PBEsol + SOC predicts that AuPd<sub>2</sub>Mo in P4/mmm has a plasma energy (a) of 6.7 eV and a plasma energy (c) of 5.1 eV. r²SCAN gives olivine-type YNaGeO<sub>4</sub> a rms displacement along one axis at 0 K (Na) of 0.064 Å, a rms displacement along one axis at 0 K (Y) of 0.035 Å, a rms displacement along one axis at 0 K (Ge) of 0.036 Å and a rms displacement along one axis at 0 K (O) of 0.058 Å. r²SCAN gives CaIrB<sub>2</sub>O<sub>6</sub> in R-3 (at 300 K) a median speed (heat carriers along the worst direction) of 2.2 km/s and a median lifetime (heat carriers along the worst direction) of 22 ps. r²SCAN predicts that Y<sub>15</sub>LuO<sub>24</sub> in C2 has a rms displacement at 298 K (Lu, a) of 0.060 Å, a rms displacement at 298 K (Lu, b) of 0.061 Å, a rms displacement at 298 K (Lu, c) of 0.061 Å, a rms displacement at 298 K (Y, a) of 0.063 Å, a rms displacement at 298 K (Y, b) of 0.063 Å and a rms displacement at 298 K (Y, c) of 0.063 Å. HSE06 + SOC gives electrons in Ca4SbPO in I4mm a highest power factor over relaxation time (300 K) of 2.8 ×10¹⁰ W/(m K² s), a highest power factor over relaxation time (600 K) of 8.5 ×10¹⁰ W/(m K² s) and a highest power factor over relaxation time (900 K) of 19 ×10¹⁰ W/(m K² s). r2SCAN + SOC predicts that electrons in Sr2AuP in P21/m (remark: The undoped crystal's own electrons and holes change the coefficient by 10 μV/K or more up to 10¹⁸ per cm³ at 900 K, and the second set's often at heavier doping and lower temperature too. Those values hang on the gap, and on giving electrons and holes the same relaxation time. r2SCAN usually makes a gap too narrow. HSE06 gives these bands a gap of 1.18 eV) has a highest power factor over relaxation time (with a coefficient of at least 100 microvolt per K, 600 K) of 20 ×10¹⁰ W/(m K² s). r²SCAN gives FeB-type TiSi in Pnma a mean phonon frequency of 297 cm-1, a Debye temperature of the mean phonon frequency of 570 K, a widest phonon gap of 17 cm-1, a zero point energy of 55.3 meV/atom and an isochoric specific heat at 298 K of 0.549 J/(g K). r²SCAN gives orthorhombic-II HfO<sub>2</sub> (at 600 K) a median free path (heat carriers) of 3.7 nm, a median speed (heat carriers) of 2.6 km/s and a median lifetime (heat carriers) of 1.7 ps.